First-principles data

With HSE06, we obtain for TiAuAl (F-43m) a bulk modulus of 134 GPa.
With PET-OMat-S (machine-learned potential), we obtain for ordered Cs0.25Rb0.75Au (R-3m) a bulk modulus of 12 GPa.